We ran r2SCAN+rVV10 on Mo(CO)6 adsorbed on a full inhibitor layer of hexafluoroacetylacetone (enol) (bound by Hhfac + NH2* → C5HO2F6* + NH3; 1.7 per nm²), less one molecule per cell, on a-Si3N4 surface bearing 4.3 NH2 groups and 4.3 NH groups per nm² (lateral cell area: 1.16 nm²) (remark: not checked against measurements; one patch of a glass that a learned potential made; the slab has a lower form) and found that its molecular ΔE_ads (negative for binding) is -0.72 eV.

We ran B3LYP-D4/C-PCM on the second transition state in the aqueous cleavage of the Ge-H bond of GeH(GeH3)2-H (a cluster model of germanium) by OH⁻ (1 further explicit water, etchant at 1 mol/L, direct path with no adduct; at this point: H transfer) and found that its interatomic distance r(Ge-H) for the bond to the departing group is 3.351 Å and its unsigned wavenumber of the imaginary mode is 1351 cm^-1.

When HCl/SnO2(110) (rutile, 1.6 molecules nm⁻² adsorbed on the clean surface) (lateral cell area of 1.29 nm²) is calculated with HSE06//r2SCAN+rVV10 (remark: sensitive to the slab's thickness), the vacuum level shift relative to the unmodified surface, referenced to the electrostatic potential deep in the slab is -0.05 eV.

We ran HSE06 on the F_O-H_i associate in α-aluminum oxide [R-3c] (charge -1, spin 1/2, about C1 symmetry, nucleus: Al with 5 O at 1.85 to 2.13 Å, with the most spin) (remark: this charge is never the stable one; the isotropic part lacks core polarization) and found that its isotropic component of the aluminum-27 hyperfine interaction is 959 MHz and its ²⁷Al anisotropic hyperfine constant b (A∥ = a + 2b) is 30.7 MHz.

When InPt2Y [P6_3/mmc] (relaxed using the r2SCAN functional) is calculated with LAK + Boltzmann transport with a constant mean free path (remark: not checked against measurements), the orbital MR (B ⊥ I, Bλ = 100 T nm, three-axis average) is 1.2 %, the orbital MR (B ⊥ I, Bλ = 1000 T nm, three-axis average) is 35 %, the orbital magnetoresistance with field parallel to current (average of three axes, B times mean free path = 100 T nm) is 0.61 % and the orbital magnetoresistance with field parallel to current (average of three axes, B times mean free path = 1000 T nm) is 15 %.

When an isolated slab with 8 metal-atom layers built from bulk P21/c Hf0.5Zr0.5O2 in the (110) orientation (Hf and Zr on alternate atomic planes, top and bottom surfaces each with 1 O exchanged for 1 NH per 38 Å² cell) is calculated with one-shot HSE06 on r2SCAN+rVV10 orbitals and geometries (remark: not checked against measurements; sensitive to the arrangement of H), the IP − IP_bare (each from the bulk valence band edge and averaged over both faces) is -0.27 eV.

We ran DD-PBE0 on HSE06 geometries on Al on Ti's site next to a vacancy of O in rutile TiO2 [P42/mnm] (charge 0, spin 1/2, about C1 symmetry, nucleus: O with 1 Al at 1.76 Å and 2 Ti at 1.84 to 2.01 Å, 2.01 Å from the atom with the most spin) and found that its isotropic hyperfine interaction with the oxygen-17 nucleus is 3.69 MHz, its ¹⁷O anisotropic HFCC A_aniso (A∥ = A_iso + 2A_aniso) is -1.12 MHz, its electric quadrupole interaction constant eQV_zz/h of O-17 is 1.35 MHz and its spin-up minus spin-down electron count in the atom's Voronoi cell is 0.011 electrons.

We ran transition-state theory on r2SCAN-D4//PBE0-D3(BJ) with Lindemann falloff on the gas-phase reaction Ni(tmeda)Cl2 → Ni(CH3N(CH2)CH2CH2N(CH3)CH3)Cl + HCl (tmeda: tetramethylethylenediamine) (remark: the same calculation in ωB97M-V missed its lab check on main-group rates; the saddle lies below the separated products; a ground state's spin is unsure; a bond opens before this saddle, over an unknown barrier) and found that its upper bound on the rate constant as log10(k/s⁻¹), 300 °C, 100 Pa N2 is -4.2.

When thermal ALD of TiAl on Al-terminated γ-TiAl(110) from Ti(N(CH3)2)4, then AlH3(N(CH3)3) (doses: 10 Pa for 2 s then 100 Pa for 10 s, with 5 s purges) is calculated with a mean-field microkinetic model on r2SCAN+rVV10//rev-vdW-DF2 (worse than guessing on published processes) (remark: this model missed its lab check; the model has no sink for the precursor's carbon, so any that stays limits growth; some by-products' volatility is assumed; saturation is unsure, as dense layers rebuild the surface; the slab's lower magnetic state isn't used; no growth of TiAl, with solid TiN favoured; that may be false, as this functional puts deposition too far uphill), the net areal density of Al atoms added per cycle at 100 °C is 0.00 atoms/nm² and the net areal density of Ti atoms added per cycle at 100 °C is 0.00 atoms/nm².

We ran B2GP-PLYP-D3(BJ)//ωB97X-D3(BJ) on the reaction Co(SiH3)(CO)3(g) → Co(CO)3(g) + SiH3(g) (remark: not checked against measurements; the double hybrid and the other functionals disagree; spin-contaminated) and found that its bond dissociation energy D_0 is 4.14 eV.

When the gas-phase reaction Co(EtCp)2 → Co + [CH3][CH2][C]1[CH][CH][CH][CH]1[CH]1[CH][CH][CH][C]1[CH2][CH3] is calculated with r2SCAN-D4//PBE0-D3(BJ) (remark: the same calculation in ωB97M-V missed its lab check on main-group barriers; the saddle lies below the separated products; a ground state's spin is unsure; a bond opens before this saddle, over an unknown barrier; the products need a change of spin), the activation enthalpy at 298 K (one step) is 266.8 kJ mol⁻¹.

When the reaction Ru(EtCp)2 → C14H17Ru* + H* (by C-H scission, with the H going to the surface's N; Ru(EtCp)2 = bis(ethylcyclopentadienyl)ruthenium) on clean TiN(100) surface (lateral cell area: 1.16 nm²) is calculated with r2SCAN+rVV10 (remark: crowded by its periodic images), the net Bader charge of the reacting Ti atom at the TS is 1.88 e, the net Bader charge of the reacting N atom at the TS is -1.74 e, the net Bader charge of the reacting C atom at the TS is -0.45 e and the net Bader charge of the reacting H atom at the TS is 0.36 e.

We ran RPBE on rev-vdW-DF2 geometries on single Fe atom on freestanding 1H-NbS2 monolayer with an S divacancy formed by removing the top and bottom S atoms of one column (remark: not checked against measurements; assumes that the spin changes freely) and found that its barrier to cross the sheet from its landing position is 1.74 eV.

When the bond scission of adsorbed CH3NH that gives CH3* and NH* on the Al-terminated (100) surface of RuAl is calculated with rev-vdW-DF2 (remark: this method missed its lab check), the activation barrier relative to the adsorbed reactant is 2.25 eV.

When a C atom (in C6H19GaN3; bonded to 3 H and N; C-N 1.48 Å; one of 2 alike) of reacted Ga(NMe2)3 (turned into C6H19GaN3 (with H from the slab, on O)) on α-cristobalite SiO2(101) with 4.9 single silanols per nm² (coverage 0.61 per nm²) is calculated with r2SCAN on r2SCAN+rVV10 geometries (remark: other products may be lower), the ground-state q_Bader(C) is 0.30 e, the Bader charge on core-ionised C, counting the hole's positive charge is -0.79 e, the adsorbate Bader electron gain in the core-hole state (overstates charge transfer) is 0.08 and the full span of initial-state C 1s XPS shifts within the set of like atoms (highest − lowest) is 0.22 eV.

We ran ωB97M-V//ωB97X-D3(BJ) on the gas-phase dissociative ionization e⁻ + Ge(OH)(OtBu) → Ge(OH) + OtBu⁺ (rearranged) + 2 e⁻ (remark: not checked against measurements) and found that its 0 K thermochemical limit for the reaction is 9.84 eV.

When wurtzite AlN doped with 16.7% B on the cation sites ((0001) film, +1% biaxial strain, one Al40B8N48 SQS, single-domain) is calculated with r2SCAN (remark: the same calculation in r2SCAN+rVV10 missed its lab check), the d33,f along the film normal is 3.82 pm/V.

When reacted SiI4 (split into I2Si (on Si) and 2 × I (on Si)) on bare Si(100) in the p(2×2) buckled-dimer reconstruction (adsorbed at an areal density of 0.85/nm²) is calculated with r2SCAN on r2SCAN+rVV10 geometries (remark: other products may be lower), the ΔE_vac (adsorbate-covered minus adsorbate-free surface) is -0.18 eV.

When Ti_Hf in free-standing monolayer 1T-HfSe2 is calculated with rev-vdW-DF2 (remark: not checked against measurements), the formation energy when neutral (from hcp Ti and hcp Hf) is 0.75 eV.

When an O atom (of a hydroxyl; neighbours Zn at 2.01 Å (which has 4 O), Zn at 2.08 Å (5 O), In at 2.36 Å (6 O); H at 0.970 Å; 0.97 Å from the defect) at interstitial H (charge +1; as a hydroxyl; nearest metals Zn at 2.4 Å, Zn at 2.6 Å, Zn at 2.9 Å, In at 2.9 Å and In at 3.4 Å) in In-Ga-Zn oxide (amorphous, 1:1:2 metal atomic ratio) (spectral broadening 1 eV, measured ZnO peak used as the energy calibration standard) is calculated with LAK with a full core hole on r2SCAN geometries (remark: not checked against measurements; a learned potential made the glass), the O K-edge XANES peak height (absolute cross section, peak 1 of 3) is 1.14 Mb, the O K-edge XAS intensity at the top of peak 2 of 3 (as a cross section) is 0.50 Mb and the photoabsorption cross-section σ at the 3rd of 3 O K-edge peaks is 0.48 Mb.

We ran r2SCAN on an In atom (bonded to 6 O; 2.57 Å from the defect) at interstitial H (charge +1; as a hydroxyl; nearest metals Zn at 2.3 Å, Zn at 2.5 Å, Zn at 2.5 Å, In at 2.6 Å and Ga at 2.7 Å) in In-Ga-Zn oxide (amorphous, 1:1:4 metal atomic ratio) (remark: not checked against measurements; a learned potential made the glass; without the cell's charged background, about 0.2 eV higher per unit of positive charge; with the core hole its sign may differ) and found that its In 1s XPS binding energy shift (initial-state approximation) referenced to the mean of all In sites in the defect-free film is 0.37 eV and its initial-state In 1s core-level binding energy shift relative to the same atom in the defect-free structure is 0.10 eV.

When O-site N in amorphous Ga-Zn mixed oxide ([Ga]:[Zn] = 1:2) (O site with d(O–Ga) = 1.89 Å and d(O–Zn) = 1.96, 2.01, 2.02 Å in the defect-free cell) is calculated with HSE06 (remark: a learned potential made the glass; not checked against measurements, and a related check on crystals missed; one site in one model), the V_O filling energy per ½N2 (charge 0 vacant, -1 occupied, εF at the CBM, negative if energy is released) is 0.21 eV and the V_O filling energy per ½N2 (charge +2 vacant, -1 occupied, εF at the CBM, negative if energy is released) is -0.33 eV.

We ran PBEsol on HSE06 geometries on interstitial N next to interstitial N in monoclinic HfO2 [P21/c] (charge +1, spin 1/2, about C1 symmetry, nucleus: O with 1 N at 1.38 Å and 3 Hf at 2.12 to 2.52 Å, 1.38 Å from the atom with the most spin) (remark: this charge is never the stable one) and found that its isotropic hyperfine interaction with the oxygen-17 nucleus is -8.55 MHz, its ¹⁷O anisotropic HFCC A_aniso (A∥ = A_iso + 2A_aniso) is -20.2 MHz, its electric quadrupole interaction constant eQV_zz/h of O-17 is -11.7 MHz and its spin-up minus spin-down electron count in the atom's Voronoi cell is 0.113 electrons.

We ran B2GP-PLYP-D3(BJ)//ωB97X-D3(BJ) on the gas-phase ion-pair formation e⁻ + AsPhCl2 → AsCl2⁻ + Ph⁺ + e⁻ (remark: not checked against measurements; a ground state's spin is unsure) and found that its 0 K thermochemical limit for the reaction is 9.63 eV.

When an O atom (bonded to 1 In, 1 Ga and 1 Zn; 2.72 Å from the defect) at an O vacancy holding one H (charge +1; as H on metal; the missing O was bonded to 1 Ga and 2 Zn; nearest metals Zn at 2.1 Å, Ga at 2.2 Å, Zn at 2.5 Å, Zn at 3.3 Å and Ga at 3.8 Å) in InGaZnO4 (amorphous, low density, 5.53 g/cm³) is calculated with r2SCAN (remark: not checked against measurements; a learned potential made the glass; includes a lasting rearrangement of the glass; without the cell's charged background, about 0.2 eV higher per unit of positive charge; with the core hole its sign may differ), the O 1s XPS binding energy shift (initial-state approximation) referenced to the mean of all O sites in the defect-free film is -0.58 eV and the initial-state O 1s core-level binding energy shift relative to the same atom in the defect-free structure is -0.11 eV.

We ran PBEsol on Ta4N5 [I4/m] (relaxed using the r2SCAN functional) and found that its ⟨vF⟩ is 8.78 ×10⁵ m/s.

When the NCO⁺ + Hf(NCO)2 + 2e⁻ fragmentation channel of gas-phase Hf(NCO)3 under electron impact is calculated with r2SCAN-D4//ωB97X-D3(BJ) (remark: not checked against measurements), the 0 K thermochemical limit for the reaction is 17.22 eV.

We ran ωB97M-V//ωB97X-D3(BJ) on the gas-phase dissociative electron attachment e⁻ + ReI4 → ReI3 + I⁻ (remark: not checked against measurements) and found that its 0 K thermochemical limit for the reaction is -0.98 eV.

We ran r2SCAN-D4//ωB97X-D3(BJ) on the gas-phase dissociative ionization e⁻ + Al(EtCp)Me → AlMe⁺ + EtCp + 2 e⁻ (remark: not checked against measurements) and found that its 0 K thermochemical limit for the reaction is 9.71 eV.

We ran LAK on r2SCAN geometries on an In atom (bonded to 4 O; to 5 O without the defect; 2.45 Å from the defect) at an O vacancy (charge +2; the missing O was bonded to 4 In; nearest metals In at 2.2 Å, In at 2.5 Å, In at 2.6 Å, In at 2.6 Å and Zn at 2.9 Å) in a-InZnO (In:Zn = 1:3) (remark: such values missed their lab check, which had only other elements; a learned potential made the glass) and found that its ¹¹⁵In quadrupole coupling C_Q (eQV_zz/h) is 120 MHz.

When bulk solid C18H40Cl2N2Si4 (molecular solid, space group: P21/c, formula units per primitive cell: 2) is calculated with rev-vdW-DF2, the Si-Cl bond length (avg.) is 2.101 Å, the Si-C bond length (avg.) is 1.880 Å, the Si-N bond length (avg.) is 1.738 Å, the mean Si-Si bond length is 2.506 Å, the minimum intermolecular Cl–H distance is 2.68 Å and the smallest intermolecular H–H separation is 2.27 Å.

When the gas-phase reaction MoBr → Mo + Br is calculated with a collision-limit estimate on r2SCAN-D4//PBE0-D3(BJ) (remark: not checked against measurements), the common logarithm of an upper bound on the high-pressure-limit rate constant in s⁻¹ at 200 °C is -20.1, the common logarithm of an upper bound on the high-pressure-limit rate constant in s⁻¹ at 300 °C is -14.1 and the common logarithm of an upper bound on the high-pressure-limit rate constant in s⁻¹ at 400 °C is -9.9.